TiMoN (space group I-4m2), (100) face, 4.2 Å film; DFT (LDA) (remark: doubtful: it includes the strain energy of another functional's geometry); surface energy: 2.3 J/m^2
NaGaO2 (sodium metagallate) (space group R-3m), H_i⁰, 28-atom cell, from the pure elements; DFT-PBEsol; energy of formation: 2.6 eV